- Sc₂Pd₃Ge₂ (space group C2/m): r²SCAN elastic shear modulus 46.4 GPa, Young's modulus 124 GPa, Poisson's ratio 0.33, ρ_calc 7.75 g/cc, incompressibility K 123 GPa, universal anisotropic index 0.96